At the DFT (LDA) level, monoclinic TiNbAl₆ (C2/m) (+2% biaxial strain parallel to (100), zero out-of-plane strain) shows an average DOS within approximately ±0.2 eV of the Fermi level of 0.352 states/eV per atom, a strain energy per atom of 11.89 meV/atom and an average in-plane stress (σ_xx + σ_yy)/2 (tensile > 0) of 6.074 GPa.

According to DFT (LDA), orthorhombic Al₃NSb₂ (Immm) has an average DOS within approximately ±0.2 eV of the Fermi level of 0.285 states/eV per atom.

According to DFT (PBEsol), B2 ScAl ((001)-plane biaxial strain: +1.2%) has an average DOS within approximately ±0.2 eV of the Fermi level of 0.412 states/eV per atom, an average v_F of 4.478 10⁵ m/s, a strain energy per atom of 1.054 meV/atom and an average in-plane stress (σ_xx + σ_yy)/2 (tensile > 0) of 0.766 GPa.

According to DFT (LDA), rock-salt TiN (Fm-3m) has an average DOS within approximately ±0.2 eV of the Fermi level of 0.418 states/eV per atom and an average v_F of 7.119 10⁵ m/s.